Computed values

With DFT-PBEsol, we obtain for CsLiSeO₄ (F4̄3m) a wavenumber of the lowest-lying optical phonon at the Brillouin zone centre (negative if imaginary) of -76.17 cm⁻¹, an average ε_∞ of 2.447, a polarization-averaged long-wavelength refractive index of 1.564 and an optical birefringence (extraordinary minus ordinary) of 0.000.

With DFT-PBEsol, we obtain for ScTa3Zr2 (P-62m) an E_form of 0.24 eV/atom.

Calculations on Ge₅S₂Se₂Te (R3m) with DFT-PBEsol (remark: doubtful: it relaxed to a cell whose proportions differ from the given one's by over 8%) yield an electron effective mass of 0.13 m0.

With r2SCAN+SOC, we obtain for BaZrCu (P4/nmm) a DOS near E_F (about ±0.2 eV) of 1.116 states/eV per atom.